When RbCoO2 [P63/mmc] is calculated with LDA+U, the B0 is 158 GPa.
When Rh₄VTi₃ [I4/mmm] is calculated with r2SCAN meta-GGA (remark: doubtful), the B0 is 205 GPa.